First-principles data

compound  symmetry  method  remark  me* [m0]
ordered Sn0.2Si0.8C  I-4  GFN1-xTB (tight binding)  doubtful  0.44
ordered Ta0.5Nb0.5VO5  Amm2  PBEsol+U  -  1.11
Cd4ZnTe5  R3m  WC  -  0.07
Sr2ZnO2Cl2  I4/mmm  HSE06  -  0.37
LaAgCdP2  P3m1  HSE06  -  0.39
Al4PN3  Pm-3m  HSE06  -  0.27
CsAlTe2  C2  SOGGA  -  0.75
Hf2Pt2GaSb  I-42d  PBEsol  -  0.80
CaPbTe2  R-3m  LDA  -  0.18
RbAg3Se2  P-3m1  MGGAC  -  0.45
RbInBr3  Imm2  PBEsol+D3  -  1.18
YSc2AlInN5  Cm  MVS  -  0.43
CsBiSeS  Cm  r2SCAN  -  0.23
Zr2SnS3Se3  P3m1  HLE17  -  0.59
InGaTeS2  Cmc21  r²SCAN+D3(BJ)  -  0.21
VCdI4  C2/m  vdW-DF2  -  0.50
Ag2Zn2TeO6  C2/m  r2SCAN  -  0.45
Na2AcYSe4  P2/m  PBEsol  doubtful  0.50
CaAlSbO  P63mc  r2SCAN  doubtful: two programs disagree under PBEsol  0.27
TiMnRhSi  F-43m  HISS  -  4.18
Sr2ScNbO6  Fm-3m  r2SCAN  -  0.62
CaMgSi  F-43m  PBEsol  -  0.34
Ba4AsTe2I  I4/mmm  TPSS  -  0.35
HgZn3SeTe3  Pmm2  r²SCAN+D3(BJ)-ATM  -  0.09